DFT results

1. triclinic V9O17 (P1): r²SCAN+U net magnetization 0.4 μB per atom
2. rhombohedral Ag2TiTeO6 (R3): r2SCAN average Bader volume of Ag 18.1 Å^3, average Bader volume of Ti 7.0 Å^3, average Bader volume of Te 8.8 Å^3, average Bader volume of O 13.3 Å^3
3. hexagonal MgAl5 (P-6m2): r2SCAN partial DOS of Al 3p states at EF per eV and Al atom 0.24
4. RbCuO2 (Cmcm): r2SCAN Cu quadrupolar coupling magnitude 55.6 MHz, highest zero-field quadrupole resonance frequency of the Cu nuclei 28.0 MHz, principal EFG component Vzz at the O site -11.0 ×10²¹ V/m², asymmetry parameter of the electric field gradient at O 0.11, O quadrupolar coupling magnitude 6.84 MHz, highest zero-field quadrupole resonance frequency of the O nuclei 2.05 MHz
5. hexagonal LaGaSb2 (P6/mmm): r²SCAN+rVV10 λ at the reflectance dip 460 nm, reflectance R(λ_dip) 44 %
6. hexagonal LaZn3N3 (P63/mmc): r2SCAN volume 13 Å³ per atom
7. hexagonal MgPd6In (P-6m2): r2SCAN D(EF) 0.85 per eV per atom
8. orthorhombic Cu2Au4Ge (Cmmm): r2SCAN N(EF) with SOC 0.33 per eV per atom
9. tetragonal MoCo2Ru (P4/mmm): r2SCAN mean net atomic charge of Mo from Bader analysis 0.72 e, mean net atomic charge of Co from Bader analysis -0.12 e, mean net atomic charge of Ru from Bader analysis -0.48 e
10. NiAu2F8 (P21/c): r²SCAN+U magnitude of the Ni spin magnetic moment with spin-orbit coupling 1.74 Bohr magnetons
11. Zr2Nb3Ru (P63/mmc): r2SCAN partial DOS of Zr 4d states at EF per eV and Zr atom 0.44, partial DOS of Nb 4d states at EF per eV and Nb atom 0.65, partial DOS of Ru 4d states at EF per eV and Ru atom 0.24
12. monoclinic Tl2US3 (P21/m): r²SCAN+rVV10 magnitude of the U spin magnetic moment with spin-orbit coupling 1.71 Bohr magnetons